{"compound": "(001)-oriented Ga2Ru surface", "space_group": "Fddd", "system": "8.7 Å film", "method": "DFT-r2SCAN", "calculated band gap [eV]": 0.0, "experiment": "bulk Ga2Ru (Fddd): optical gap = 0.85 eV (300 K, direct)"}
{"compound": "Ag3Pt3Te8", "space_group": "R-3m", "method": "optB88-vdW", "DOS within ~0.4 eV of E_F [states/eV per atom]": 0.540}
{"compound": "Co4Nb5TiW2", "space_group": "I4/mmm", "method": "PBEsol+SOC", "remark": "doubtful: the result may owe much to the strain of another method's geometry", "max. atomic spin moment m_s [Bohr magnetons]": 1.010}
{"compound": "(100)-oriented Ir8Pt surface", "space_group": "I4/mmm", "system": "12.2 Å film", "method": "DFT-PBEsol", "DOS within ~0.2 eV of E_F [states/eV per atom]": 1.276}
{"compound": "Br4Cl2Cs2Po", "space_group": "I4/mmm", "system": "Bi_Po, 1 in 4", "method": "N12", "M_tot per cell [Bohr magnetons]": 1.004, "max. atomic spin moment m_s [Bohr magnetons]": 0.127}
{"compound": "Ca2Ga5Al3", "space_group": "P-4m2", "system": "neutral Al-on-Ga antisite (site 3 of 4), 30-atom cell, from the pure elements", "method": "PET-OMat-S (machine-learned potential)", "E_f [eV]": 0.1}
{"compound": "SrAu2AlSn", "space_group": "P4/nmm", "method": "DFT-PBEsol", "volume per atom [Å³/atom]": 23}
{"compound": "YZnIn2", "space_group": "P4/mmm", "system": "neutral Y-on-In antisite, 32-atom cell", "method": "DFT-r2SCAN", "DOS within ~0.4 eV of E_F [states/eV per atom]": 0.402}
{"compound": "(101)-oriented Co2Fe surface", "space_group": "I4/mcm", "system": "5.1 Å film", "method": "DFT-PBEsol", "DOS within ~0.2 eV of E_F [states/eV per atom]": 1.170, "spin polarisation in the vicinity of the Fermi level [%]": -64.39, "max. atomic spin moment m_s [Bohr magnetons]": 2.814}
{"compound": "(100)-oriented Ba2PSb2Sc2 surface", "space_group": "I4/mmm", "system": "7.4 Å film", "method": "DFT-PBEsol", "DOS within ~0.2 eV of E_F [states/eV per atom]": 0.809}
{"compound": "(100)-oriented CoFeNi3 surface", "space_group": "I4mm", "system": "7.4 Å film", "method": "DFT-r2SCAN", "⟨d_NN⟩ [angstrom]": 2.371, "z_max − z_min of the slab's atomic positions [angstrom]": 6.016, "closest atom–atom distance [angstrom]": 2.311}
{"compound": "Al4P3As", "space_group": "Amm2", "system": "neutral P vacancy (site 2 of 4), 32-atom cell", "method": "B3PW91", "calculated energy gap between occupied and unoccupied states [eV]": 0.000}
{"compound": "Se2TeZr3", "space_group": "R32", "method": "DFT-PBEsol", "calculated band gap [eV]": 0.0}
{"compound": "CuHf4Rh", "space_group": "P4/mmm", "method": "PET-OMAD-S (machine-learned potential)", "bulk modulus B_0 [GPa]": 128}
{"compound": "half-Heusler TiPtGe", "space_group": "F-43m", "system": "Pd substituting for Ti, 1 in 8", "method": "DFT-HSE06", "calculated largest energy gap near the Fermi level [eV]": 0.711, "calculated energy gap between occupied and unoccupied states [eV]": 0.056}
{"compound": "GeSi2Ti2V", "space_group": "Cmmm", "method": "DFT-HSE06", "DOS within ~0.2 eV of E_F [states/eV per atom]": 0.412}